First-principles data

BaO2 (Pnma), at 4.5 GPa | DFT (r2SCAN) (remark: doubtful) | harmonic average of the effective mass of holes over crystal directions: 2.397 m_0
Pt2GeSi (Pmc21) | PET-OMat-S (machine-learned potential) | mean atomic volume: 16 Å3/atom